Computed values

wurtzite AlN in P6₃mc, no. 186, complex formed by a Ge-on-Al substitution and a N vacancy, charge -3, spin 1/2, about Cs symmetry, nucleus: Al with 4 N at 1.81 to 1.94 Å, 3.27 Å from the atom with the most spin, mean of 2 alike
functional: r2SCAN on HSE06 geometries
remark: the isotropic part lacks core polarization
isotropic hyperfine parameter a for ²⁷Al: -5.14 MHz
²⁷Al anisotropic hyperfine constant b (A∥ = a + 2b): 0.22 MHz

diamond (111) face with all top-layer carbon atoms singly terminated by hydrogen, band of the rock of CH3 bonded to N (the highest in wavenumber of 4 such; 3 modes per cell) at the reacting site after the step C-H* + Hf(NMe2)4 → C-Hf(NMe2)3* + HNMe2, supercell cross-section 0.9 nm²
functional: r2SCAN+rVV10
remark: the product may have lower forms
weight of the assigned motion in the band: 63 %

amorphous GaZnO_x (Ga/Zn = 2/1), O atom (bonded to 2 Ga and 1 Zn; 3.30 Å from the defect) at interstitial H (charge -1; as a hydroxyl; nearest metals Ga at 2.4 Å, Zn at 2.7 Å, Ga at 2.8 Å, Ga at 3.0 Å and Ga at 3.0 Å)
functional: LAK on r2SCAN geometries
remark: such values missed their lab check; a learned potential made the glass; metals trap two of the electrons
C_Q(¹⁷O): 4.50 MHz

zinc- and tin-codoped wurtzite GaN, with 16.7% and 16.7% of cation sites occupied, respectively, fully relaxed, one Ga₃₂Zn₈Sn₈N₄₈ SQS, lowest unconstrained polarization switching pathway found for 48 f.u.
functional: r2SCAN+rVV10
remark: not checked against measurements
polarization reversal barrier: 99.4 meV per formula unit